Calculations on a neutral native As interstitial (As(i)) in B3Al3P5As in No. 25 (24-atom cell, μi = μi(pure element)) with PET-OMat-S (machine-learned potential) yield a formation energy E_f of 3.31 eV.